{"compound": "ordered In0.5Al0.5N", "space_group": "P3m1", "system": "+1.5% uniaxial strain along [0001]", "method": "vdW-DF-cx", "CBM effective mass [m_0]": 0.15}
{"compound": "Be2AuGaSe4", "space_group": "I-42m", "method": "v2-sregTM", "CBM effective mass [m_0]": 0.16}
{"compound": "Ca5S4Se", "space_group": "C2/m", "method": "PBEsol", "remark": "doubtful", "CBM effective mass [m_0]": 0.39}
{"compound": "Cd6BeS7", "space_group": "R3m", "method": "r2SCAN", "CBM effective mass [m_0]": 0.18}
{"compound": "PbHgSSe", "space_group": "P3m1", "method": "MVS", "remark": "doubtful", "CBM effective mass [m_0]": 0.32}
{"compound": "MgCdZn2Te4", "space_group": "P-4m2", "method": "mBJ", "CBM effective mass [m_0]": 0.18}
{"compound": "RhSc3S6", "space_group": "R-3", "method": "HSE06", "CBM effective mass [m_0]": 0.86}
{"compound": "ZnGa2STe3", "space_group": "P1", "method": "MS-B86bl", "CBM effective mass [m_0]": 0.21}
{"compound": "Be6Te5O", "space_group": "P31m", "method": "r2SCAN", "CBM effective mass [m_0]": 0.39}
{"compound": "Ca2Al2S5", "space_group": "Ima2", "method": "MS-B86bl", "CBM effective mass [m_0]": 0.43}
{"compound": "Cd2MgSTe2", "space_group": "I-4m2", "method": "LDA", "CBM effective mass [m_0]": 0.12}
{"compound": "ordered Mg0.25Zn0.75Se", "space_group": "P-43m", "method": "LDA", "CBM effective mass [m_0]": 0.10}
{"compound": "Cs4TeHI", "space_group": "I4mm", "method": "rMGGAC", "CBM effective mass [m_0]": 0.48}
{"compound": "Ga4PAsSb2", "space_group": "Pmm2", "method": "rSCAN", "CBM effective mass [m_0]": 0.04}
{"compound": "CsRbPb2Br6", "space_group": "Pmn2_1", "method": "PBEsol", "CBM effective mass [m_0]": 0.61}
{"compound": "Li2BaP2", "space_group": "I4/mmm", "method": "SCAN+rVV10", "CBM effective mass [m_0]": 0.40}
{"compound": "NaLi3Sn2O6", "space_group": "P1", "method": "LDA", "CBM effective mass [m_0]": 0.42}
{"compound": "CdPb3Se3Te", "space_group": "R3m", "method": "LDA", "CBM effective mass [m_0]": 0.21}
{"compound": "LaYLuF3Br6", "space_group": "Cm", "method": "r2SCAN+D3(BJ)", "CBM effective mass [m_0]": 0.98}
{"compound": "BaSrS2O8", "space_group": "R-3", "method": "r2SCAN+D3(BJ)", "CBM effective mass [m_0]": 0.48}
{"compound": "InGaAl3P5", "space_group": "R3m", "method": "PBEsol", "CBM effective mass [m_0]": 0.35}
{"compound": "LiBaSF", "space_group": "P4/nmm", "method": "r2SCAN+D4", "CBM effective mass [m_0]": 0.71}
{"compound": "Li2LaYTe4", "space_group": "P2/m", "method": "mBJ", "remark": "doubtful", "CBM effective mass [m_0]": 0.56}
{"compound": "CoSbTe", "space_group": "P2_13", "method": "r2SCAN", "CBM effective mass [m_0]": 1.58}
{"compound": "Ga2Se5", "space_group": "I4/m", "method": "r2SCAN", "CBM effective mass [m_0]": 0.25}
{"compound": "Cs3RbAu2P2", "space_group": "Pm", "method": "r2SCAN", "CBM effective mass [m_0]": 0.42}
{"compound": "CaMg2NAs", "space_group": "P4/mmm", "method": "mTASK", "CBM effective mass [m_0]": 0.15}
{"compound": "Cs2K2OCl2", "space_group": "I4/mmm", "method": "PBEsol", "CBM effective mass [m_0]": 0.41}
{"compound": "Li2H4O2BrI", "space_group": "Pmm2", "method": "PBEsol", "CBM effective mass [m_0]": 0.36}
{"compound": "ordered Y2Se1.5S1.5", "space_group": "Pmc2_1", "method": "PBEsol", "CBM effective mass [m_0]": 0.36}
{"compound": "B4P2AsSb", "space_group": "Pmm2", "method": "PBEsol", "CBM effective mass [m_0]": 0.30}
{"compound": "SrCa2As2", "space_group": "P-3m1", "method": "r2SCAN", "CBM effective mass [m_0]": 0.71}